Computed values

## InGa2Al3As6 (space group P31m)
r2SCAN meta-GGA results
compression modulus: 71 GPa

## rhombohedral Al<sub>32</sub>Co<sub>15</sub>Zr<sub>12</sub> (space group R-3m, rhombohedral)
r2SCAN meta-GGA results
compression modulus: 138 GPa

## monoclinic B<sub>2</sub>O<sub>9</sub>S<sub>2</sub> (space group C2, monoclinic)
r2SCAN+rVV10 results
compression modulus: 42 GPa

## R8 Sn
DFT (PBEsol) results
compression modulus: 35 GPa
experiment: Sn (I41/amd): bulk modulus 52.3 GPa

## monoclinic Ca<sub>14</sub>H<sub>2</sub>O<sub>39</sub>Ti<sub>13</sub> (space group Pm, monoclinic)
r2SCAN+U results
compression modulus: 154 GPa

## rhombohedral Hf<sub>4</sub>Ir<sub>2</sub>MnRe (space group R-3m, rhombohedral)
r2SCAN meta-GGA results
compression modulus: 213 GPa

## RhB (space group P63/mmc)
r2SCAN meta-GGA results
compression modulus: 295 GPa

## trigonal B<sub>12</sub>Cd<sub>2</sub>Hf<sub>2</sub>Sc<sub>5</sub> (space group P-3m1, trigonal)
r2SCAN meta-GGA results
compression modulus: 155 GPa